When the ErScS3(121) surface in Pnma, #62 is calculated with DFT-r2SCAN (remark: 4f levels left out), the ionization energy is 6.18 eV. We ran BEEF-vdW against the same mixture relaxed again on Rh3GaSb in P4/nmm, #129 (compare: mixture) and found that its ΔE vs. competing-phase mixture (BEEF-vdW) is 18 meV atom⁻¹. We ran r2SCAN+rVV10 on the GeSi11C12(11-20) surface in P3m1, #156 and found that its semilocal EA is 4.50 eV and its semilocal ionization energy is 6.21 eV. When Tl2Rh5O10 in P21/m is calculated with DFT-r2SCAN, the heat of formation is -0.88 eV per atom. When LaTiGe in P4/nmm, #129 is calculated with DFT-r2SCAN, the magnetic moment per atom is 0.00 μ_B/atom. When the KYTe2(10-14) surface in R-3m, #166 is calculated with r2SCAN+rVV10, the surface energy σ is 0.41 J m-2. We ran DFT-r2SCAN on Y2Cd5O8 in Immm, #71 and found that its rigidity modulus is 50 GPa and its Young's modulus is 132 GPa. When K2TiO2(O2) in C2/c, #15 (start: r²SCAN) is calculated with GW (G0W0@r2SCAN), the calculated energy gap is 6.03 eV. When CdZn2Se3 in Cc, #9 is calculated with a fit to the RPA's screening (on r2SCAN's bands), the screening parameter μ is 1.21 Å⁻¹. When Pd2PtAl6 in Immm, #71 is calculated with DFT-PBEsol, the magnetic moment per atom is 0.00 μ_B/atom. We ran DFT-HSE06 on SrCa3GeSi in R-3m, #166 and found that its magnetic moment per atom is 0.00 μ_B/atom. When Co5Rh6Ge in P-3m1, #164 is calculated with DFT-r2SCAN, the heat of formation is 0.01 eV per atom.